## antiparallel bilayer of BN in Ab Cb stacking, stacking order: bottom → top, anions: uppercase
r2SCAN+rVV10 results
remark: not checked against measurements
energy relative to Ab Ba stacking: 3.91 meV per unit cell